Computed values

Calculations on diffusion of the interstitial O along the coincidence interface of tetragonal WSi2(110) with N-terminated TiN(111) (surface cell ratio 4:9, misorientation 0.2°, ε1 = 1.2% and ε2 = 0.4% in TiN) with GGA-PBEsol (remark: the same calculation in r2SCAN missed its lab check; an idealized interface; some host atoms leave their sites in the lowest form) yield a segregation energy relative to the same defect in bulk WSi2 (negative = favourable) of -3.83 eV.